Computed values

With SevenNet-l3i5 (machine-learned potential), we obtain for HfSnO4 [Pnc2] a formation enthalpy of -2.57 eV atom⁻¹.
With r2SCAN, we obtain for trigonal Ta2ReMoP4 [P3m1] a mean atomic volume of 15.0 Å³/atom.